First-principles data

the gas-phase addition W((CH3)3CN)2(N(CH3)2)2 + SiH2Cl2 → W(SiH2ClNC(CH3)3)((CH3)3CN)(N(CH3)2)2Cl was studied in r²SCAN-D4//ωB97X-D3(BJ) (remark: not checked against measurements), where its activation enthalpy at 298 K (from separated reactants, singlet path) equals 25.0 kJ/mol.

Within r²SCAN-D4//ωB97X-D3(BJ), the gas-phase protolysis Ni(CH2CHCH2)Cp + HN(CH3)2 → Ni(N(CH3)2)Cp + CH3CHCH2 (remark: the same calculation in ωB97M-V missed its lab check on activation energies) is found to have an activation enthalpy at 298 K (from separated reactants, triplet path) of 93.2 kJ/mol.

Within PW6B95-D3(BJ)//ωB97X-D3(BJ), the gas-phase ligand-exchange reaction SiH(OCH₃)₃ + AlH₃ → SiH₂(OCH₃)₂ + AlH₂(CH₃O) (remark: not checked against measurements; the saddle lies below the separated products) is found to have an activation enthalpy at 298 K (from separated reactants, singlet path) of -48.2 kJ/mol.

Within ωB97M-V//ωB97X-D3(BJ), the homogeneous gas-phase protolytic reaction between WO₂(OH)Cl and H₂O producing WO₂(OH)₂ and HCl (remark: this method missed its lab check on activation energies) is found to have an activation enthalpy at 298 K (from separated reactants, singlet path) of 35.9 kJ/mol.

the homogeneous gas-phase protolytic reaction between SiCl₃OCH₃ and CH₃OH producing SiCl₂(OCH₃)₂ and HCl was studied in r²SCAN-D4//ωB97X-D3(BJ) (remark: the same calculation in ωB97M-V missed its lab check on activation energies), where its activation enthalpy at 298 K (from separated reactants, singlet path) equals 50.8 kJ/mol.

the gas-phase protolysis Ir(CH2CHCHCH2)Cp + HCOOH → Ir(CH2CHCHCH2)(HCOO) + CpH was studied in PW6B95-D3(BJ)//ωB97X-D3(BJ) (remark: the same calculation in ωB97M-V missed its lab check on activation energies), where its activation enthalpy at 298 K (from separated reactants, singlet path) equals 142.3 kJ/mol.

Within ωB97M-V//ωB97X-D3(BJ), the gas-phase ligand-exchange reaction MoO(CH₃)₃Cl + Al(CH₃)₃ → MoO(CH₃)₄ + Al(CH₃)₂Cl (remark: not checked against measurements; the saddle lies below the separated products; a lower saddle may exist) is found to have an activation enthalpy at 298 K (from separated reactants, singlet path) of -26.4 kJ/mol.

the gas-phase reaction of SiH₂I₂ and Si(CH₃)₃(N(CH₃)₂) yielding SiHI₂N(CH₃)₂ and SiH(CH₃)₃ was studied in r²SCAN-D4//ωB97X-D3(BJ) (remark: not checked against measurements), where its activation enthalpy at 298 K (from separated reactants, singlet path) equals 86.3 kJ/mol.

Within PW6B95-D3(BJ)//ωB97X-D3(BJ), the gas-phase protolysis Pt(CH3)Cp(OH)2 + H2O → PtCp(OH)3 + CH4 (remark: the same calculation in ωB97M-V missed its lab check on activation energies) is found to have an activation enthalpy at 298 K (from separated reactants, singlet path) of 193.5 kJ/mol.

Ir(Me-amd)(CO)₂(g) + O(g) → Ir(CH₃NC(CH₂)NCH₃)(CO)₂(g) + OH(g) (Me-amd: N,N'-dimethylacetamidinate) was studied in r²SCAN-D4//ωB97X-D3(BJ) (remark: the same calculation in ωB97M-V missed its lab check on activation energies; the saddle lies below the separated products), where its activation enthalpy at 298 K (from separated reactants, triplet path) equals -74.0 kJ/mol.

Within r²SCAN-D4//ωB97X-D3(BJ), the gas-phase silylation Sc(acac)3 + SiH4 → Sc(SiH3)(acac)2 + Hacac (Hacac: acetylacetone (enol), acac: acetylacetonate) (remark: not checked against measurements; the saddle lies below the separated products) is found to have an activation enthalpy at 298 K (from separated reactants, singlet path) of 201.1 kJ/mol.

the gas-phase proton-transfer ligand exchange between MoO₂Cl₂ and CH₃C(O)OH forming MoO₂(CH₃C(O)O)Cl + HCl was studied in r²SCAN-D4//ωB97X-D3(BJ) (remark: the same calculation in ωB97M-V missed its lab check on activation energies), where its activation enthalpy at 298 K (from separated reactants, singlet path) equals 10.5 kJ/mol.

the gas-phase protolysis Rh(C2H4)2(acac) + N2H4 → Rh(NH2NH)(C2H4)2 + Hacac (Hacac: acetylacetone (enol), acac: acetylacetonate) was studied in PW6B95-D3(BJ)//ωB97X-D3(BJ) (remark: the same calculation in ωB97M-V missed its lab check on activation energies; the saddle lies below the separated products; a lower saddle may exist), where its activation enthalpy at 298 K (from separated reactants, singlet path) equals 89.5 kJ/mol.

Within PW6B95-D3(BJ)//ωB97X-D3(BJ), the gas-phase insertion Pt(CH3)3Cp + SiHCl → Pt(SiHClCH3)(CH3)2Cp (remark: the same calculation in ωB97M-V missed its lab check on activation energies) is found to have an activation enthalpy at 298 K (from separated reactants, singlet path) of 0.2 kJ/mol.

Within PW6B95-D3(BJ)//ωB97X-D3(BJ), the gas-phase abstraction SiH2I2 + SiCl3 → SiH2I + SiCl3I (remark: the same calculation in ωB97M-V missed its lab check on activation energies) is found to have an activation enthalpy at 298 K (from separated reactants, doublet path) of 4.4 kJ/mol.

the gas-phase silylation MoH2(EtCp)2 + SiH4 → MoH2(EtCp)(SiH3) + EtCpH (EtCpH: 1-ethylcyclopentadiene) was studied in PBE0-D3(BJ)//ωB97X-D3(BJ) (remark: not checked against measurements; the saddle lies below the separated products; part of the path wasn't followed, so the barrier may be higher), where its activation enthalpy at 298 K (from separated reactants, triplet path) equals 200.2 kJ/mol.

Within ωB97M-V//ωB97X-D3(BJ), the gas-phase abstraction Sc(MeCp)3 + CH3 → Sc(cyclo[C(CH2)CHCHCHCH])(MeCp)2 + CH4 (remark: this method missed its lab check on activation energies) is found to have an activation enthalpy at 298 K (from separated reactants, doublet path) of 37.9 kJ/mol.

the gas-phase protolysis Ru(EtCp)(dmpd) + HI → Ru(dmpd)I + EtCpH (EtCpH: 1-ethylcyclopentadiene, dmpd: 2,4-dimethylpentadienyl) was studied in ωB97M-V//ωB97X-D3(BJ) (remark: this method missed its lab check on activation energies; a structure keeps a stray imaginary mode; a lower saddle may exist), where its activation enthalpy at 298 K (from separated reactants, singlet path) equals 163.0 kJ/mol.

the gas-phase oxygen transfer Pt(CH3)2(CO)2 + N2O → PtO(CH3)2(CO)2 + N2 was studied in CCSD(T)//ωB97X-D3(BJ) (remark: the same calculation in ωB97M-V missed its lab check on activation energies; a far lower saddle may exist; its basis overbinds saddles with such heavy atoms, so the barrier is probably too low), where its activation enthalpy at 298 K (from separated reactants, singlet path) equals 201.1 kJ/mol.

Within PW6B95-D3(BJ)//ωB97X-D3(BJ), the homogeneous gas-phase protolytic reaction between SnH₃Cl and H₂ producing SnH₄ and HCl (remark: the same calculation in ωB97M-V missed its lab check on activation energies) is found to have an activation enthalpy at 298 K (from separated reactants, singlet path) of 186.4 kJ/mol.

Within PBE0-D3(BJ)//ωB97X-D3(BJ), the gas-phase ligand exchange Si(CH2CH3)(CH3)3 + Zn(C2H5)2 → Si(CH2CH3)2(CH3)2 + Zn(C2H5)(CH3) (remark: not checked against measurements) is found to have an activation enthalpy at 298 K (from separated reactants, singlet path) of 197.4 kJ/mol.

the homogeneous gas-phase protolytic reaction between WO(NH₂)₃Cl and NH₃ producing WO(NH₂)₄ and HCl was studied in ωB97M-V//ωB97X-D3(BJ) (remark: this method missed its lab check on activation energies; the saddle lies below the separated products), where its activation enthalpy at 298 K (from separated reactants, singlet path) equals 67.6 kJ/mol.

the gas-phase abstraction AlH(CH3)2 + CF3 → AlH(CH2)(CH3) + CHF3 was studied in CCSD(T)//ωB97X-D3(BJ) (remark: the same calculation in ωB97M-V missed its lab check on activation energies), where its activation enthalpy at 298 K (from separated reactants, doublet path) equals 31.1 kJ/mol.

Within CCSD(T)//ωB97X-D3(BJ), the gas-phase abstraction SiCl(CH3)3 + GeH3 → Si(CH3)3 + GeH3Cl (remark: the same calculation in ωB97M-V missed its lab check on activation energies; its basis overbinds saddles with such heavy atoms, so the barrier is probably too low) is found to have an activation enthalpy at 298 K (from separated reactants, doublet path) of 119.2 kJ/mol.